DFT results

crystal	symmetry	theory	remark	highest Γ-point phonon frequency [cm-1]
MgPbSn4Se6	P2/m	DFT (r2SCAN)	without LO-TO splitting	196
MgZn3F8	Immm	SevenNet-l3i5+D3(BJ) (machine-learned potential)	without LO-TO splitting	500
LaLuZrGa2	I-4m2	PET-OMat-S (machine-learned potential)	without LO-TO splitting	204
Cs3Ag2AuCl6	C2/m	DFT (r2SCAN)	without LO-TO splitting	337